1. gas-phase ion-pair formation e⁻ + PH2(SiMe3) → PH(SiMe3)⁺ (rearranged) + H⁻ + e⁻: PBE0-D3(BJ)//ωB97X-D3(BJ) (remark: not checked against measurements) 0 K thermochemical threshold energy 9.88 eV